| Crystal | Space group | Functional | Drude plasma energy ħΩ_p [eV] | Root-mean-square Fermi velocity [×10⁵ m/s] | Electrical resistivity times electron MFP [×10⁻¹⁶ Ω m²] | Minimum plasma energy ħω_p [eV] | ωp,max [eV] | Best-axis ρλ [×10⁻¹⁶ Ω m²] |
|---|---|---|---|---|---|---|---|---|
| orthorhombic Gd2YMg3AgAu2 | Amm2, no. 38 | r2SCAN meta-GGA | 2.48 | 2.81 | 25.0 | 2.35 | 2.65 | 21.4 |
| orthorhombic Zr3NiIr2ZnIn2 | Amm2, no. 38 | r2SCAN meta-GGA | 2.76 | 2.87 | 20.6 | 1.77 | 3.96 | 10.8 |